First-principles data

Fe3 Li3 Se4 (Cm) by DFT-PBE (remark: not the ground state) -> magnetization M 1.07 μB per atom
Bi2 Fe1 O6 Sc1 (R3), (0001)-plane biaxial strain: +2% by DFT-HSE06 -> magnetization M 0.50 μB per atom
C2 Pr1 Rh3 (P6/mmm) by DFT-PBE -> magnetization M 0.35 μB per atom
Cd1 Cl4 Ni1 (C2/m) by PBE0 -> magnetization M 0.33 μB per atom